When Cr3FeO6 (space group No. 146) (-3% (0001) biaxial strain) is calculated with mBJ, the magnetic moment per atom is 0.20 μB/atom.
We ran revPBE on AgMgAuSn (space group No. 216) and found that its V/N is 20.5 Å³/atom.